Simulation summary

| Crystal | Space group | System | observed | Functional | Calculated band gap E<sub>g</sub> [eV] |
|---|---|---|---|---|---|
| HfAl<sub>2</sub>F<sub>8</sub> | C2/m | biaxial ε<sub>∥</sub> = -2%, (010) plane | - | DD-PBE0 | 5.7 |
| tetragonal YNbO<sub>4</sub> | - | at 2 gigapascals | YNbO4 (C2/c) at ambient pressure: optical gap 4.1 eV (absorbance spectrum) | DFT-HSE06 | 5.6 |